Simulation summary

Formula & Case & Method & Remark & Cobalt-carbon distance in the activated complex (bond being broken) [Å] & net Bader charge on the adsorbate in the activated complex [e] & ΔZPE‡ (forward) [eV] \\
\hline
the reaction Co(CO)* → Co* + CO* on Si-terminated CoSi2(111) precovered with 16.1 Si per nm² & 1.12 nm² cell & rev-vdW-DF2 & the saddle has no imaginary mode on a rigid slab & 3.06 & -0.82 & -0.04 \\